| Compound | Symmetry | Method | Remark | Result |
|---|---|---|---|---|
| H-type La$_2$Si$_2$O$_7$ | #2 | HSE06 | - | calculated least direct gap 6.60 eV; calculated band gap with spin-orbit coupling 6.55 eV |
| C5H6Cl2GaN | P-1 | HSE06 | - | calculated least direct gap 4.98 eV; calculated band gap with spin-orbit coupling 4.92 eV |
| tetragonal Mg$_2$RhH$_5$ | #129 | HSE06 | - | calculated least direct gap 2.52 eV; calculated band gap with spin-orbit coupling 1.29 eV |
| tetragonal K$_4$NpS$_5$ | #87 | HSE06 | - | calculated least direct gap 1.53 eV |
| rhombohedral CaAcBiTe | #160 | HSE06 | - | calculated least direct gap 1.45 eV; calculated band gap with spin-orbit coupling 0.28 eV; calculated least direct gap with spin-orbit coupling 1.02 eV |
| orthorhombic Ra$_4$TeSe$_3$ | #47 | r²SCAN+rVV10 | - | calculated least direct gap 2.34 eV; calculated band gap with spin-orbit coupling 2.11 eV |
| K3LaSb2O6 | P-3m1 | HSE06 | - | calculated least direct gap 4.46 eV; calculated band gap with spin-orbit coupling 4.05 eV; calculated least direct gap with spin-orbit coupling 4.39 eV |
| orthorhombic Dy$_2$S$_2$ICl | #25 | r²SCAN+rVV10 | 4f levels left out | calculated least direct gap 2.97 eV; calculated band gap with spin-orbit coupling 2.83 eV; calculated least direct gap with spin-orbit coupling 2.83 eV |
| Cs6CdF8 | R-3 | HSE06 | - | calculated least direct gap 6.87 eV; calculated band gap with spin-orbit coupling 6.86 eV |
| tetragonal Tl$_2$GeIBr$_3$ | #107 | r²SCAN+rVV10 | - | calculated least direct gap 1.10 eV; calculated band gap with spin-orbit coupling 1.04 eV |
| orthorhombic C$_{10}$H$_{10}$Cl$_4$N$_6$Zn | #36 | r²SCAN+rVV10 | - | calculated least direct gap 3.40 eV |
| orthorhombic KTaP$_2$O$_6$(P$_2$O$_7$) | #19 | r2SCAN | - | calculated least direct gap 4.32 eV; calculated band gap with spin-orbit coupling 4.21 eV |